Calculated properties

## VZn3Ga3 [R-3m]
DFT (r2SCAN) results
formation energy: -0.1 eV per atom

## Ti3S5Te [P31m]
rev-vdW-DF2 results
formation energy: -1.3 eV per atom

## GaAl4P2As3 [R3m]
DFT (r2SCAN) results
formation energy: -0.6 eV per atom

## Ti6CuAlGa [P-6]
DFT (r2SCAN) results
formation energy: -0.3 eV per atom

## InAl3PAs3 [R3m]
hybrid DFT (HSE06) results
formation energy: -0.6 eV per atom

## In2GaPSb2 [P3m1]
MACE-MPA-0 (machine-learned potential) results
formation energy: -0.1 eV per atom

## ZrTi5Fe4Cu2 [I4/mmm]
MS2 results
remark: doubtful: it includes the strain energy of another functional's geometry
formation energy: -0.3 eV per atom

## VFe4Pt5 [P4/mmm]
DFT (r2SCAN) results
formation energy: -0.4 eV per atom